{"compound": "clean NiSi(010) surface (indexed in Pnma with b as the shortest axis)", "system": "F atom (in F2S; bonded to S; F-S 1.63 Å) of reacted SF4 (split into F2S (on Ni) and 2 × F (on Si)), surface concentration Γ = 0.89 nm⁻²", "method": "r2SCAN on r2SCAN+rVV10 geometries", "remark": "the thin slab distorts; the surface is metastable, as it has a lower form; other products may be lower", "Bader effective charge of fluorine in the ground state [e]": -0.64, "Bader charge of F with the core hole (hole charge included) [e]": 0.01, "screening electrons gained by the adsorbate with the core hole (Bader count, which overstates charge transfer)": 0.80}
{"compound": "bare (111) slab of bixbyite-phase In₂O₃", "system": "F atom (bonded to In of the surface) of reacted ClF3 (split into ClF2 (on In and O) and F (on In)), surface concentration Γ = 0.56 nm⁻²", "method": "r2SCAN on r2SCAN+rVV10 geometries", "remark": "other products may be lower", "Bader effective charge of fluorine in the ground state [e]": -0.68, "Bader charge of F with the core hole (hole charge included) [e]": -0.01, "screening electrons gained by the adsorbate with the core hole (Bader count, which overstates charge transfer)": 0.26}
{"compound": "clean hexagonal La₂O₃(0001)", "system": "F atom (bonded to 2 La of the surface) of reacted SF6 (split into F4S (on La) and 2 × F (on La)), surface concentration Γ = 0.83 nm⁻²", "method": "r2SCAN on r2SCAN+rVV10 geometries", "remark": "other products may be lower; a little less sure, as it converged slowly", "Bader charge of F with the core hole (hole charge included) [e]": -0.04, "screening electrons gained by the adsorbate with the core hole (Bader count, which overstates charge transfer)": 0.16}
{"compound": "F-terminated m-HfO₂(1̄11) (18.3 F nm⁻²)", "system": "surface F atom (bonded to Hf; 0.5 Å below the adsorbate-free surface's top heavy atom) beside intact adsorbed HF, surface concentration Γ = 0.76 nm⁻²", "method": "r2SCAN on r2SCAN+rVV10 geometries", "remark": "the surface is metastable, as it has a lower form; a bond of the surface opens", "Bader effective charge of fluorine in the ground state [e]": -0.68, "Bader charge of F with the core hole (hole charge included) [e]": 0.04}
{"compound": "Ru(0001) with one hcp-bound O atom per four top-layer Ru atoms (2×2 periodicity)", "system": "F atom (bonded to C) of intact adsorbed CH2F2, surface concentration Γ = 0.99 nm⁻²", "method": "r2SCAN on r2SCAN+rVV10 geometries", "Bader effective charge of fluorine in the ground state [e]": -0.66, "Bader charge of F with the core hole (hole charge included) [e]": 0.04, "screening electrons gained by the adsorbate with the core hole (Bader count, which overstates charge transfer)": 0.30}
{"compound": "hydroxylated MgO(111), with 13.1 bridging OH per nm²", "system": "F atom (in CF; bonded to C) of reacted CF2 (split into CHFO (with OH from the slab, with no bond to the surface) and F (on Mg)), coverage 1.09 per nm²", "method": "r2SCAN on r2SCAN+rVV10 geometries", "remark": "other products may be lower", "Bader effective charge of fluorine in the ground state [e]": -0.69}
{"compound": "zircon (ZrSiO₄)", "system": "F_O-v_Zr, charge -3, atom: F with 1 Si at 1.62 Å and 1 Zr at 2.42 Å, part of the defect", "method": "DFT-r2SCAN", "ground-state partial charge on fluorine from Bader analysis [e]": -0.84}
{"compound": "(111) surface of TiN with a full oxygen overlayer where the next nitrogen layer would lie and hydrogen on every third oxygen atom", "system": "F atom (in CHF2; bonded to C; accepting an H bond from O; one of 2 alike) of reacted CF2 (turned into CHF2 (with H from the slab, on O)), surface concentration Γ = 1.08 nm⁻²", "method": "r2SCAN on r2SCAN+rVV10 geometries", "remark": "an idealized termination; other products may be lower", "Bader effective charge of fluorine in the ground state [e]": -0.68}